Simulation summary

Within rev-vdW-DF2, MoBr₂ adsorbed on the Si-terminated Mo₃Si(110) surface precovered with 17.7 Si atoms/nm² (surface cell area 1.35 nm²) (remark: the surface itself rearranges; the search may have missed a lower arrangement of the layer) is found to have a shortest Mo-Si distance (adsorbate Mo, surface Si) of 2.42 Å, a minimum Mo-Mo bond length between adsorbate and surface of 3.31 Å, a shortest Br-Si distance (adsorbate Br, surface Si) of 2.44 Å and a longest Mo-Br bond length in the adsorbate of 2.77 Å.
Within rev-vdW-DF2, Mo(CH3NCH2)(N(CH3)2)3 adsorbed on Mo/Si-terminated tetragonal MoSi2(110) is found to have a shortest Mo-Si distance (adsorbate Mo, surface Si) of 2.51 Å, a minimum Mo-Mo bond length between adsorbate and surface of 3.07 Å, a shortest C-Mo distance (adsorbate C, surface Mo) of 2.27 Å, a shortest H-Mo distance (adsorbate H, surface Mo) of 2.07 Å, a shortest N-Mo distance (adsorbate N, surface Mo) of 2.22 Å and a longest Mo-N bond length in the adsorbate of 2.29 Å.